{"compound": "LiNbO3-type magnesium titanium trioxide", "system": "W at the Ti position, 1 out of 8", "method": "DFT-HSE06", "theoretical widest gap in the density of states around E_F [eV]": 3.482, "theoretical energy gap between occupied and unoccupied states [eV]": 1.023, "M_tot per cell [μ_B]": 2, "maximum atom-resolved spin moment [μ_B]": 1.406, "lab value": "undoped MgTiO3 (geikielite, R-3): band gap 3.7 eV"}
{"compound": "In4P3Sb", "space_group": "R3m", "system": "neutral P vacancy (site 3 of 3), 32-atom cell, from the pure elements", "method": "mBEEF", "remark": "doubtful: it includes the strain energy of another functional's geometry", "formation energy [eV]": 2.0}